LAK with a full core hole on r²SCAN geometries gives an O atom (neighbours Zn at 1.91 Å (which has 4 O), Zn at 1.95 Å (4 O), Zn at 2.00 Å (4 O), Ga at 2.08 Å (5 O)) in amorphous GaZnO_x (Ga/Zn = 1/5) (defect-free, quenched sample 1, 1 eV broadening, energy scale calibrated to ZnO's measured peak) (remark: not checked against measurements; a learned potential made the glass) a peak cross-section of the O K-edge absorption (1st of 2 peaks) of 1.08 Mb and a peak cross-section of the O K-edge absorption (2nd of 2 peaks) of 0.87 Mb.